pristine W(110), reaction SiH2(NEt2)2 → SiH(NEt2)2* + H* (SiH2(NEt2)2 = bis(diethylamino)silane) at a full inhibitor layer of (dimethylamino)trimethylsilane (bound by SiMe3(NMe2) → SiC5H14N* + ½ H2; 2.0 per nm²), 1.48 nm² surface unit cell | r2SCAN+rVV10 (remark: the inhibitors move aside, over an unknown barrier) | net Bader charge of the reacting W atom at the TS 0.19 e | net Bader charge of the reacting Si atom at the TS 1.87 e | net Bader charge of the reacting H atom at the TS -0.39 e